Simulation summary

RPBE on r²SCAN geometries gives Hf impurity in OsAl (Pm-3m) (chemical potentials bounded by the elemental phases or spontaneous vacancy formation, competing compounds not considered) (remark: the same calculation in r2SCAN missed its lab check; this route is in doubt) an equilibrium activation energy for diffusion by the Os vacancy mechanism, relative to its most stable site (Os-rich limit) of 5.13 eV and an equilibrium E_a for Os-vacancy-assisted diffusion from the ground-state site, Al-rich of 3.22 eV.